Simulation summary

PET-OMat-S (machine-learned potential) predicts that orthorhombic VWC2 [Imm2, #44] has an enthalpy of formation of -0.22 eV per atom.
MACE-MPA-0 (machine-learned potential) gives Ti2Cu5Ni5 [Pmmm] (1 + 1 superlattice) an enthalpy of formation of -0.18 eV per atom.
PBEsol predicts that rhombohedral PrCuO3 [R-3c, #167] has an enthalpy of formation of -2.11 eV per atom.
PBEsol gives tetragonal Ti6TlInN2 [P4/mmm, #123] (superlattice, 2/2 stacking) an enthalpy of formation of -0.95 eV per atom.
PBEsol predicts that rhombohedral Ta3Ti3Ge2 [R32, #155] (superlattice, 1/1 stacking) has an enthalpy of formation of -0.33 eV per atom.
LDA predicts that Sc2SeSF2 [P4mm] (1 + 1 superlattice) (remark: doubtful: it includes the strain energy of another functional's geometry) has an enthalpy of formation of -2.98 eV per atom.
BEEF-vdW predicts that CrFeIr2 [Pmm2] (remark: doubtful: it includes the strain energy of another functional's geometry) has an enthalpy of formation of -0.11 eV per atom.
PET-MAD-S 1.6 (machine-learned potential) gives hexagonal TiAlB4 [P6/mmm, #191] (superlattice, 2/2 stacking) an enthalpy of formation of -0.55 eV per atom.
PET-OMAD-S (machine-learned potential) gives orthorhombic TiVB2 [Amm2, #38] (superlattice, 3/3 stacking) an enthalpy of formation of -0.88 eV per atom.
SevenNet-l3i5 (machine-learned potential) predicts that trigonal Ni4CuAu [P-3m1, #164] (superlattice, 1/1 stacking) has an enthalpy of formation of 0.17 eV per atom.
PBEsol gives orthorhombic MoP2 [Cmc21, #36] an enthalpy of formation of -0.63 eV per atom.
PET-OMat-S (machine-learned potential) gives Cu2GeSTe2 [Imm2] an enthalpy of formation of -0.15 eV per atom.